First-principles data

When alpha-Si3N4 [P31c] (-1.2% biaxial strain in the (0001) plane) is calculated with DFT (r2SCAN), the mean clamped-ion dielectric constant is 4.015. In the lab, unstrained Si3N4 (phase not stated) shows an electronic permittivity of 4.

We ran DFT-LDA on ZrNbS3Te [P3m1] and found that its atomic volume is 20.6 Å³/atom.

We ran DFT (r2SCAN) on Y2TaNbO8 [P2] (at 8 GPa) and found that its atomic volume is 11.7 Å³/atom.

When BiS2 [Pa-3] is calculated with PBE+D3(BJ), the formation energy per atom is -0.15 eV per atom.